Relaxed structures from a DFT study of the reaction CH4(g) → CH3* + H* (dissociative adsorption; CH3 goes to the In rest atom and H to the In adatom) at an adatom and the nearest rest atom (bare In and bare In) on clean InN(0001)-2×2 with In adatoms

They can include metastable forms and reference structures, such as a clean host or a free molecule. Learned potentials proposed many of the starting structures, and made any amorphous part.

A slab (B3CF9H13In51N48, net moment 1 μB), relaxed in r2SCAN+rVV10 with the first 45 atoms held:
125
Lattice="12.2549 0 0 -6.1275 10.6131 0 0 0 30" pbc="T T F"
F 3.507 1.156 6
F 9.5 2.459 6
F -0.753 3.46 6
F -2.62 4.693 6
F 3.373 5.997 6
F 5.375 6.998 6
F 3.507 8.231 6
F -2.754 9.535 6
F -0.753 10.536 6
B 4.085 0 6.457
B -2.042 3.538 6.457
B 4.085 7.075 6.457
H 10.213 0 6.987
H 1.021 1.769 6.987
H 7.149 1.769 6.987
H 4.085 3.538 6.987
H 1.021 5.307 6.987
H 7.149 5.307 6.987
H -2.043 7.075 6.987
H -5.106 8.844 6.987
H 1.021 8.844 6.987
N 4.085 0 7.997
N 10.213 0 7.997
N 1.021 1.769 7.997
N 7.149 1.769 7.997
N -2.042 3.538 7.997
N 4.085 3.538 7.997
N 1.021 5.307 7.997
N 7.149 5.307 7.997
N -2.043 7.075 7.997
N 4.085 7.075 7.997
N -5.106 8.844 7.997
N 1.021 8.844 7.997
In 2.042 0 8.685
In 8.17 0 8.685
In -1.021 1.769 8.685
In 5.106 1.769 8.685
In 2.042 3.538 8.685
In 8.17 3.538 8.685
In -1.021 5.307 8.685
In 5.106 5.307 8.685
In -4.085 7.075 8.685
In 2.042 7.075 8.685
In -1.021 8.844 8.685
In 5.106 8.844 8.685
N 2.03 0.003 10.843
N -1.012 1.761 10.839
N 5.107 1.777 10.845
N 2.044 3.536 10.83
N 8.161 3.544 10.85
N -1.013 5.313 10.839
N 2.027 7.081 10.85
N 8.164 7.075 10.84
N 5.11 8.856 10.847
N 2.042 10.606 10.84
N 5.116 5.292 10.852
N -1.008 8.84 10.85
In 4.079 0 11.523
In 7.148 1.768 11.537
In -2.035 3.536 11.521
In -2.038 7.074 11.534
In 4.084 7.074 11.508
In 10.216 0.009 11.554
In 1.02 1.773 11.558
In 4.078 3.533 11.56
In 1.023 5.301 11.55
In 7.15 5.306 11.575
In 1.023 8.844 11.585
In -5.108 8.852 11.555
N 4.068 0 13.688
N 10.22 0.019 13.713
N 1.019 1.78 13.708
N 7.152 1.765 13.694
N -2.023 3.533 13.678
N 4.069 3.521 13.723
N 1.023 5.288 13.699
N -2.04 7.072 13.685
N 4.085 7.067 13.673
N -5.113 8.861 13.719
N 7.155 5.308 13.763
N 1.024 8.844 13.775
In 2.034 0.028 14.421
In 8.192 0.03 14.405
In 5.113 1.749 14.389
In -1.006 1.786 14.445
In 8.21 3.508 14.377
In -1.02 5.305 14.41
In 5.076 5.301 14.378
In 2.059 7.029 14.394
In -4.061 7.109 14.383
In -1.064 8.845 14.392
In 5.083 8.84 14.377
In 2.024 3.532 14.455
N 5.128 1.733 16.531
N -1.02 5.328 16.512
N 5.054 8.831 16.521
N 2.012 0.03 16.586
N 8.186 0.036 16.607
N -1.001 1.801 16.595
N 2.037 3.538 16.607
N 8.212 3.517 16.563
N 5.093 5.281 16.579
N 2.074 7.036 16.58
N -4.068 7.122 16.582
N -1.064 8.847 16.58
In 7.175 5.309 16.936
In 1.019 8.828 16.931
In 4.075 3.491 17.226
In 7.113 8.876 17.202
In 10.241 0.064 17.328
In -2.103 10.595 17.34
In 7.184 1.811 17.392
In -2.016 3.551 17.414
In 1.02 5.297 17.417
In 4.083 7.017 17.426
In 1.01 1.795 17.467
In -2.039 7.082 17.466
H 4.318 3.175 19.078
In 5.277 1.413 19.441
In -1.005 5.309 19.406
In 4.948 8.863 19.39
C 1.1 1.733 19.641
H 1.548 0.794 19.971
H 0.091 1.815 20.048
H 1.7 2.567 20.009

A slab (B3CF9H13In51N48), relaxed in r2SCAN+rVV10 with the first 45 atoms held:
125
Lattice="12.2549 0 0 -6.1275 10.6131 0 0 0 30" pbc="T T F"
F 3.507 1.156 6
F 9.5 2.459 6
F -0.753 3.46 6
F -2.62 4.693 6
F 3.373 5.997 6
F 5.375 6.998 6
F 3.507 8.231 6
F -2.754 9.535 6
F -0.753 10.536 6
B 4.085 0 6.457
B -2.042 3.538 6.457
B 4.085 7.075 6.457
H 10.213 0 6.987
H 1.021 1.769 6.987
H 7.149 1.769 6.987
H 4.085 3.538 6.987
H 1.021 5.307 6.987
H 7.149 5.307 6.987
H -2.043 7.075 6.987
H -5.106 8.844 6.987
H 1.021 8.844 6.987
N 4.085 0 7.997
N 10.213 0 7.997
N 1.021 1.769 7.997
N 7.149 1.769 7.997
N -2.042 3.538 7.997
N 4.085 3.538 7.997
N 1.021 5.307 7.997
N 7.149 5.307 7.997
N -2.043 7.075 7.997
N 4.085 7.075 7.997
N -5.106 8.844 7.997
N 1.021 8.844 7.997
In 2.042 0 8.685
In 8.17 0 8.685
In -1.021 1.769 8.685
In 5.106 1.769 8.685
In 2.042 3.538 8.685
In 8.17 3.538 8.685
In -1.021 5.307 8.685
In 5.106 5.307 8.685
In -4.085 7.075 8.685
In 2.042 7.075 8.685
In -1.021 8.844 8.685
In 5.106 8.844 8.685
N 2.029 0.008 10.846
N -1.007 1.762 10.846
N 5.11 1.778 10.84
N 2.038 3.531 10.835
N 8.159 3.544 10.846
N -1.016 5.315 10.84
N 5.118 5.298 10.846
N 2.029 7.081 10.846
N 8.166 7.071 10.835
N -1.009 8.838 10.846
N 5.111 8.854 10.84
N 2.041 10.608 10.835
In 4.083 0.002 11.52
In 10.215 0.002 11.547
In 7.148 1.77 11.543
In -2.041 3.537 11.52
In 4.084 3.538 11.547
In 1.021 5.305 11.547
In -2.042 7.076 11.543
In 4.085 7.076 11.516
In -5.106 8.847 11.547
In 1.022 1.769 11.589
In 7.149 5.307 11.582
In 1.022 8.844 11.582
N 4.082 0.003 13.678
N 10.214 0.002 13.696
N 7.149 1.767 13.691
N -2.039 3.536 13.677
N 4.08 3.536 13.696
N 1.022 5.301 13.696
N -2.044 7.075 13.691
N 4.086 7.077 13.673
N -5.106 8.846 13.696
N 1.023 1.772 13.768
N 7.15 5.31 13.759
N 1.023 8.847 13.759
In 8.189 0.03 14.412
In 5.105 1.766 14.406
In 11.202 1.772 14.416
In 8.19 3.51 14.398
In 2.059 3.566 14.429
In -1.024 5.304 14.405
In 5.072 5.309 14.399
In 2.062 7.047 14.399
In -4.069 7.106 14.412
In -1.055 8.849 14.398
In 5.104 8.84 14.406
In -4.067 10.587 14.415
N 5.11 1.768 16.506
N -1.024 5.31 16.505
N 5.103 8.841 16.506
N 8.193 0.033 16.593
N 11.199 1.772 16.6
N 8.193 3.51 16.578
N 2.061 3.571 16.615
N 5.069 5.307 16.579
N 2.061 7.044 16.579
N -4.068 7.111 16.593
N -1.057 8.851 16.578
N -4.066 10.584 16.599
In 1.021 1.77 16.991
In 7.148 5.307 16.965
In 1.022 8.846 16.965
In 4.092 0.002 17.427
In 7.155 1.777 17.413
In -2.046 3.545 17.427
In 4.101 3.537 17.421
In 1.012 5.321 17.418
In -2.039 7.085 17.41
In 4.08 7.067 17.426
In 7.139 8.845 17.419
In 4.09 10.607 17.422
In 5.128 1.757 19.38
In -1.043 5.318 19.38
In 5.089 8.813 19.38
H 1.536 0.883 19.673
H 0.004 1.826 19.685
H 1.586 2.679 19.718
C 1.039 1.787 20.029
H 1.029 1.755 21.119

A slab (B3CF9H13In51N48), relaxed in r2SCAN+rVV10 with the first 45 atoms held:
125
Lattice="12.2549 0 0 -6.1275 10.6131 0 0 0 30" pbc="T T F"
F 3.507 1.156 6
F 9.5 2.459 6
F -0.753 3.46 6
F -2.62 4.693 6
F 3.373 5.997 6
F 5.375 6.998 6
F 3.507 8.231 6
F -2.754 9.535 6
F -0.753 10.536 6
B 4.085 0 6.457
B -2.042 3.538 6.457
B 4.085 7.075 6.457
H 10.213 0 6.987
H 1.021 1.769 6.987
H 7.149 1.769 6.987
H 4.085 3.538 6.987
H 1.021 5.307 6.987
H 7.149 5.307 6.987
H -2.043 7.075 6.987
H -5.106 8.844 6.987
H 1.021 8.844 6.987
N 4.085 0 7.997
N 10.213 0 7.997
N 1.021 1.769 7.997
N 7.149 1.769 7.997
N -2.042 3.538 7.997
N 4.085 3.538 7.997
N 1.021 5.307 7.997
N 7.149 5.307 7.997
N -2.043 7.075 7.997
N 4.085 7.075 7.997
N -5.106 8.844 7.997
N 1.021 8.844 7.997
In 2.042 0 8.685
In 8.17 0 8.685
In -1.021 1.769 8.685
In 5.106 1.769 8.685
In 2.042 3.538 8.685
In 8.17 3.538 8.685
In -1.021 5.307 8.685
In 5.106 5.307 8.685
In -4.085 7.075 8.685
In 2.042 7.075 8.685
In -1.021 8.844 8.685
In 5.106 8.844 8.685
N 2.029 0.009 10.846
N -1.007 1.762 10.846
N 5.11 1.778 10.84
N 2.039 3.531 10.835
N 8.159 3.545 10.846
N -1.016 5.315 10.84
N 5.118 5.298 10.846
N 2.029 7.081 10.846
N 8.166 7.071 10.835
N -1.009 8.838 10.846
N 5.111 8.854 10.84
N 2.041 10.608 10.835
In 4.084 0.002 11.519
In 10.215 0.002 11.546
In 7.149 1.77 11.543
In -2.04 3.537 11.519
In 4.084 3.538 11.547
In 1.022 5.306 11.547
In -2.042 7.076 11.543
In 4.086 7.077 11.517
In -5.106 8.848 11.546
In 1.022 1.769 11.589
In 7.149 5.307 11.582
In 1.022 8.844 11.582
N 4.082 0.003 13.677
N 10.214 0.002 13.695
N 7.15 1.768 13.692
N -2.039 3.537 13.677
N 4.08 3.537 13.696
N 1.022 5.302 13.696
N -2.044 7.076 13.692
N 4.086 7.077 13.674
N -5.106 8.847 13.695
N 1.023 1.772 13.768
N 7.15 5.31 13.759
N 1.024 8.847 13.759
In 8.189 0.03 14.411
In 5.106 1.766 14.405
In 11.202 1.773 14.414
In 8.191 3.512 14.397
In 2.059 3.566 14.429
In -1.024 5.305 14.404
In 5.072 5.31 14.4
In 2.062 7.047 14.4
In -4.069 7.107 14.412
In -1.054 8.85 14.398
In 5.104 8.841 14.406
In -4.066 10.588 14.414
N 5.112 1.769 16.506
N -1.024 5.311 16.505
N 5.105 8.841 16.506
N 8.194 0.033 16.593
N 11.199 1.773 16.598
N 8.194 3.511 16.577
N 2.062 3.571 16.616
N 5.07 5.308 16.58
N 2.062 7.044 16.58
N -4.069 7.112 16.594
N -1.056 8.852 16.578
N -4.064 10.584 16.598
In 1.022 1.769 16.988
In 7.149 5.308 16.966
In 1.023 8.845 16.966
In 4.093 0.002 17.43
In 7.157 1.777 17.407
In -2.044 3.545 17.428
In 4.102 3.536 17.42
In 1.012 5.32 17.419
In -2.039 7.087 17.408
In 4.082 7.069 17.427
In 7.14 8.848 17.421
In 4.093 10.608 17.42
In 5.135 1.755 19.378
In -1.05 5.325 19.375
In 5.087 8.816 19.38
H 0.059 1.896 19.6
H 1.619 0.985 19.65
H 1.597 2.756 19.928
C 1.048 1.823 20.058
H 0.899 1.635 21.122

A slab (B3CF9H13In51N48), relaxed in r2SCAN+rVV10 with the first 45 atoms held:
125
Lattice="12.2549 0 0 -6.1275 10.6131 0 0 0 30" pbc="T T F"
F 3.507 1.156 6
F 9.5 2.459 6
F -0.753 3.46 6
F -2.62 4.693 6
F 3.373 5.997 6
F 5.375 6.998 6
F 3.507 8.231 6
F -2.754 9.535 6
F -0.753 10.536 6
B 4.085 0 6.457
B -2.042 3.538 6.457
B 4.085 7.075 6.457
H 10.213 0 6.987
H 1.021 1.769 6.987
H 7.149 1.769 6.987
H 4.085 3.538 6.987
H 1.021 5.307 6.987
H 7.149 5.307 6.987
H -2.043 7.075 6.987
H -5.106 8.844 6.987
H 1.021 8.844 6.987
N 4.085 0 7.997
N 10.213 0 7.997
N 1.021 1.769 7.997
N 7.149 1.769 7.997
N -2.042 3.538 7.997
N 4.085 3.538 7.997
N 1.021 5.307 7.997
N 7.149 5.307 7.997
N -2.043 7.075 7.997
N 4.085 7.075 7.997
N -5.106 8.844 7.997
N 1.021 8.844 7.997
In 2.042 0 8.685
In 8.17 0 8.685
In -1.021 1.769 8.685
In 5.106 1.769 8.685
In 2.042 3.538 8.685
In 8.17 3.538 8.685
In -1.021 5.307 8.685
In 5.106 5.307 8.685
In -4.085 7.075 8.685
In 2.042 7.075 8.685
In -1.021 8.844 8.685
In 5.106 8.844 8.685
N 2.028 0.009 10.844
N -1.005 1.762 10.845
N 5.116 1.777 10.849
N 2.038 3.529 10.834
N -1.016 5.317 10.837
N 5.117 5.3 10.845
N 2.032 7.079 10.845
N 8.168 7.073 10.834
N -1.011 8.836 10.845
N 5.112 8.851 10.837
N 2.037 10.612 10.847
N 8.155 3.54 10.859
In 10.221 0 11.537
In -2.034 3.539 11.511
In 4.082 3.541 11.539
In 1.021 5.304 11.543
In -2.041 7.075 11.545
In 4.086 7.077 11.519
In -5.106 8.849 11.542
In -2.047 10.611 11.512
In 1.023 1.769 11.592
In 7.146 1.77 11.576
In 7.146 5.314 11.574
In 1.018 8.836 11.574
N -2.021 3.544 13.672
N 4.072 3.544 13.691
N 1.021 5.299 13.69
N -2.039 7.076 13.694
N 4.09 7.075 13.678
N -5.107 8.848 13.689
N -2.055 10.606 13.673
N 4.104 10.607 13.689
N 1.02 1.77 13.773
N 7.145 1.767 13.771
N 7.144 5.328 13.759
N 1.017 8.825 13.758
In 5.045 1.765 14.389
In 11.198 1.773 14.42
In 2.05 3.568 14.428
In 8.217 3.561 14.354
In -1.013 5.313 14.42
In 5.067 5.307 14.409
In 2.068 7.029 14.397
In -4.062 7.122 14.406
In -1.06 8.849 14.409
In 5.114 8.833 14.42
In -4.075 10.582 14.419
In 2.086 10.59 14.364
N -1.019 5.307 16.522
N 5.107 8.842 16.521
N 5.06 1.767 16.563
N 11.186 1.77 16.601
N 2.076 3.563 16.61
N 8.213 3.552 16.585
N 5.071 5.296 16.595
N 2.069 7.018 16.578
N -4.06 7.131 16.585
N -1.055 8.855 16.594
N -4.05 10.585 16.604
N 2.081 10.598 16.591
In 7.13 1.77 16.864
In 1.018 1.767 16.959
In 7.146 5.351 16.962
In 1.019 8.796 16.962
In 1.018 5.292 17.435
In -2.045 7.076 17.431
In 4.081 7.075 17.432
In -5.111 8.859 17.438
In -2.012 3.547 17.483
In 4.095 3.561 17.491
In -2.031 10.588 17.491
In 4.114 10.605 17.479
In -1.008 5.376 19.417
In 5.114 8.784 19.412
H 1.514 0.866 19.848
In 4.31 1.769 19.827
H -0.025 1.761 19.882
H 1.498 2.683 19.868
C 1.014 1.766 20.218
H 1.031 1.754 21.307

A slab (B3CF9H13In51N48, net moment 1 μB), relaxed in r2SCAN+rVV10 with the first 45 atoms held:
125
Lattice="12.2549 0 0 -6.1275 10.6131 0 0 0 30" pbc="T T F"
F 3.507 1.156 6
F 9.5 2.459 6
F -0.753 3.46 6
F -2.62 4.693 6
F 3.373 5.997 6
F 5.375 6.998 6
F 3.507 8.231 6
F -2.754 9.535 6
F -0.753 10.536 6
B 4.085 0 6.457
B -2.042 3.538 6.457
B 4.085 7.075 6.457
H 10.213 0 6.987
H 1.021 1.769 6.987
H 7.149 1.769 6.987
H 4.085 3.538 6.987
H 1.021 5.307 6.987
H 7.149 5.307 6.987
H -2.043 7.075 6.987
H -5.106 8.844 6.987
H 1.021 8.844 6.987
N 4.085 0 7.997
N 10.213 0 7.997
N 1.021 1.769 7.997
N 7.149 1.769 7.997
N -2.042 3.538 7.997
N 4.085 3.538 7.997
N 1.021 5.307 7.997
N 7.149 5.307 7.997
N -2.043 7.075 7.997
N 4.085 7.075 7.997
N -5.106 8.844 7.997
N 1.021 8.844 7.997
In 2.042 0 8.685
In 8.17 0 8.685
In -1.021 1.769 8.685
In 5.106 1.769 8.685
In 2.042 3.538 8.685
In 8.17 3.538 8.685
In -1.021 5.307 8.685
In 5.106 5.307 8.685
In -4.085 7.075 8.685
In 2.042 7.075 8.685
In -1.021 8.844 8.685
In 5.106 8.844 8.685
N 2.028 0.009 10.847
N -1.006 1.762 10.848
N 5.111 1.778 10.846
N 2.038 3.53 10.837
N -1.016 5.313 10.839
N 5.118 5.299 10.848
N 2.03 7.079 10.846
N 8.167 7.073 10.835
N -1.009 8.838 10.848
N 5.111 8.855 10.839
N 2.04 10.61 10.84
N 8.158 3.542 10.851
In 10.216 0.003 11.545
In -2.038 3.537 11.518
In 4.082 3.54 11.544
In 1.02 5.305 11.545
In -2.041 7.073 11.538
In 4.086 7.079 11.513
In -5.108 8.848 11.544
In -2.046 10.612 11.515
In 1.021 1.769 11.592
In 7.148 1.77 11.552
In 7.151 5.309 11.576
In 1.023 8.842 11.578
N 10.215 0.001 13.698
N 7.144 1.767 13.719
N -2.037 3.537 13.679
N 4.078 3.541 13.702
N 1.02 5.299 13.696
N -2.041 7.069 13.687
N 4.088 7.082 13.671
N -5.11 8.849 13.695
N -2.049 10.608 13.68
N 1.021 1.77 13.778
N 7.155 5.316 13.758
N 1.027 8.838 13.761
In 8.194 0.013 14.397
In 5.085 1.763 14.382
In 11.197 1.773 14.421
In 8.198 3.525 14.385
In 2.052 3.567 14.424
In -1.022 5.304 14.414
In 5.078 5.32 14.384
In 2.068 7.037 14.397
In -4.063 7.116 14.403
In -1.052 8.839 14.386
In 5.105 8.842 14.415
In -4.071 10.583 14.416
N 5.07 1.763 16.526
N -1.024 5.297 16.516
N 5.099 8.851 16.518
N 8.184 0.016 16.597
N 11.192 1.769 16.606
N 8.192 3.523 16.589
N 2.07 3.566 16.616
N 5.087 5.33 16.568
N 2.069 7.022 16.58
N -4.059 7.129 16.581
N -1.046 8.824 16.567
N -4.06 10.58 16.608
In 1.016 1.764 16.979
In 7.162 5.336 16.96
In 1.027 8.811 16.961
In 7.127 1.774 17.219
In 4.108 3.587 17.373
In 1.009 5.305 17.442
In -2.045 7.066 17.432
In 4.083 7.084 17.43
In 7.135 8.842 17.442
In -2.031 10.555 17.401
In -2.032 3.543 17.458
In 4.09 10.609 17.457
In 4.993 1.763 19.396
In -1.025 5.348 19.412
In 5.1 8.818 19.413
H 1.607 0.873 19.736
H 0.057 1.776 19.728
H 1.608 2.677 19.718
C 1.095 1.778 20.068
H 1.093 1.79 21.158
